First-principles data

Crystal, Space group, Case, Functional, Mean density of states in a window of roughly ±0.4 eV centred on E_F [states/eV per atom]
Pt₉Y₂Sb, "P4/mmm, tetragonal", "substitutional Ti on the Y site (Ti_Y), on 1 of 4 sublattice sites", r2SCAN+SOC, 0.433
Al₄TaHf, "F4̄3m, cubic", -, DFT (PBEsol), 0.457